Computed values

O vacancy near the interface of SiO2 on polar 4H-SiC surfaces, 5.2 Å into the amorphous SiO2 from interface 1, the Si face, (0001), of 4H-SiC against SiO2, total charge 0, reaction: Si-Si + a free H atom → Si• + H-Si, or a bridge of H by r2SCAN+rVV10 (remark: one path at one site in one model; not checked against measurements) → energy of the final state relative to the neutral site alone and a free H atom -2.05 eV